First-principles data

Q: What does PBEsol+SOC give for monoclinic K2H2Se (C2/c)?
A: The lowest optical-branch frequency at the BZ center (negative for an imaginary mode) is -105.7 cm-1.

Q: What does r²SCAN give for Cu2MnSiSe4 (I-42m)?
A: The lowest optical-branch frequency at the BZ center (negative for an imaginary mode) is 56.49 cm-1.

Q: What does r2SCAN+D3(BJ) give for monoclinic C3IN (P21/m) (constrained to the C3BrN lattice)?
A: The lowest optical-branch frequency at the BZ center (negative for an imaginary mode) is 50.46 cm-1.

Task: estimate the r2SCAN+D3(BJ)-ATM result for orthorhombic aluminium tetraoxycarbide (Cmc21) (+1% (001) biaxial strain).
Answer: lowest optical-branch frequency at the BZ center (negative for an imaginary mode) 160.0 cm-1, average ε∞ 3.149 and long-wavelength index of refraction (isotropic average) 1.774
Experimentally, unstrained Al4CO4 (orthorhombic) has a refractive index of 1.985 (at 589 nm, least principal value).

Q: What does GGA-PBEsol give for ZrNi5 (Cmmm)?
A: The lowest optical-branch frequency at the BZ center (negative for an imaginary mode) is 137.9 cm-1.

Task: estimate the GGA-PBEsol result for Al2Tl2SSe3 (P3m1) (-3% biaxial strain in the (0001) plane, other dimensions held).
Answer: lowest optical-branch frequency at the BZ center (negative for an imaginary mode) 33.84 cm-1

Task: estimate the LDA result for orthorhombic TlK2Cl3 (Immm) (+1% (100) biaxial strain).
Answer: lowest optical-branch frequency at the BZ center (negative for an imaginary mode) 48.34 cm-1

Task: estimate the r²SCAN result for YScN2 (Pmmn) (+1.5% biaxial strain in the (001) plane) (remark: doubtful: two programs disagree under PBEsol).
Answer: lowest optical-branch frequency at the BZ center (negative for an imaginary mode) 49.15 cm-1

Q: What does r²SCAN give for hexagonal In6Ga2Mn (P-62m)?
A: The lowest optical-branch frequency at the BZ center (negative for an imaginary mode) is 34.76 cm-1.

Q: What does HSE06 give for tetragonal zinc carbodiimide (I-42d) (under an applied pressure of 6 GPa)?
A: The lowest optical-branch frequency at the BZ center (negative for an imaginary mode) is 50.14 cm-1.

Task: estimate the r²SCAN result for SnGeSi (C2/m).
Answer: lowest optical-branch frequency at the BZ center (negative for an imaginary mode) 60.75 cm-1

Q: What does vdW-DF3-opt1 give for tetragonal Sn2RuIrCa (I-4m2)?
A: The lowest optical-branch frequency at the BZ center (negative for an imaginary mode) is 63.06 cm-1.

Task: estimate the r²SCAN result for rhombohedral Ni2Ti2GeSi (R3m).
Answer: lowest optical-branch frequency at the BZ center (negative for an imaginary mode) 97.27 cm-1

Task: estimate the BLYP+D3(BJ) result for rhombohedral BiAsSe3 (R3m) (under an applied pressure of 2 GPa).
Answer: lowest optical-branch frequency at the BZ center (negative for an imaginary mode) 61.06 cm-1

Task: estimate the HSE06 result for tetragonal CuAlCo (I4mm).
Answer: lowest optical-branch frequency at the BZ center (negative for an imaginary mode) 200.2 cm-1

Task: estimate the r²SCAN result for tetragonal GaB2N2P (I-4m2) (under an applied pressure of 6 GPa).
Answer: lowest optical-branch frequency at the BZ center (negative for an imaginary mode) 210.2 cm-1, lattice thermal conductivity at room temperature, averaged over x, y and z 51.46 W/(m·K), lattice thermal conductivity perpendicular to the c axis at room temperature 60.86 W/(m·K) and κl,avg (300 K, no isotope scattering) 55.06 W/(m·K)

Q: What does HSE06 give for HfCo3Al2 (P4/mmm)?
A: The lowest optical-branch frequency at the BZ center (negative for an imaginary mode) is 110.4 cm-1.

Task: estimate the SevenNet-0 (machine-learned potential) result for hexagonal Hf2SiN (P63/mmc).
Answer: lowest optical-branch frequency at the BZ center (negative for an imaginary mode) 52.59 cm-1

Task: estimate the PET-OMat-S (machine-learned potential) result for BeCdGe2As4 (I-42m).
Answer: lowest optical-branch frequency at the BZ center (negative for an imaginary mode) 63.96 cm-1

Q: What does GGA-PBEsol give for Mg3NSb (Pm-3m) (at 15 GPa)?
A: The lowest optical-branch frequency at the BZ center (negative for an imaginary mode) is 192.9 cm-1 and the birefringence (ne − no) is 0.000.

Task: estimate the MACE-MPA-0 (machine-learned potential) result for orthorhombic Zn2SbTe (Amm2).
Answer: lowest optical-branch frequency at the BZ center (negative for an imaginary mode) 46.65 cm-1

Q: What does HSEsol give for orthorhombic PdSrH4 (Immm) (+4.5% [001]/[100] shear strain)?
A: The lowest optical-branch frequency at the BZ center (negative for an imaginary mode) is 108.8 cm-1.

Q: What does GGA-PBEsol give for trigonal Ti2Hf2P (P-3m1)?
A: The lowest optical-branch frequency at the BZ center (negative for an imaginary mode) is 86.37 cm-1.

Task: estimate the GGA-PBEsol result for monoclinic TlGaMgSe2Te2 (C2) (+1.5% [001]/[010] shear strain).
Answer: lowest optical-branch frequency at the BZ center (negative for an imaginary mode) 47.26 cm-1